Simulation summary

r²SCAN gives Y5CuS4 in C2/m an Y 4d PDOS at E$_{F}$ (states/eV/Y atom) of 0.64, a Cu 3d PDOS at E$_{F}$ (states/eV/Cu atom) of 0.085 and a S 3p PDOS at E$_{F}$ (states/eV/S atom) of 0.075.
r²SCAN predicts that orthorhombic AlGaZn$_{4}$ in Pmmm has a Zn 3d PDOS at E$_{F}$ (states/eV/Zn atom) of 0.011, a Ga 4s PDOS at E$_{F}$ (states/eV/Ga atom) of 0.074, a Ga 4p PDOS at E$_{F}$ (states/eV/Ga atom) of 0.33 and an Al 3p PDOS at E$_{F}$ (states/eV/Al atom) of 0.32.
r²SCAN gives orthorhombic Sc$_{6}$SbS$_{4}$ in Cmcm a Sc 3d PDOS at E$_{F}$ (states/eV/Sc atom) of 1.03, a Sb 5s PDOS at E$_{F}$ (states/eV/Sb atom) of 0.007, a Sb 5p PDOS at E$_{F}$ (states/eV/Sb atom) of 0.075 and a S 3p PDOS at E$_{F}$ (states/eV/S atom) of 0.069.
r²SCAN predicts that monoclinic Au$_{4}$Ag$_{5}$Pd$_{2}$ in P2/m has a Pd 4d PDOS at E$_{F}$ (states/eV/Pd atom) of 0.40, an Ag 4d PDOS at E$_{F}$ (states/eV/Ag atom) of 0.036 and an Au 5d PDOS at E$_{F}$ (states/eV/Au atom) of 0.095.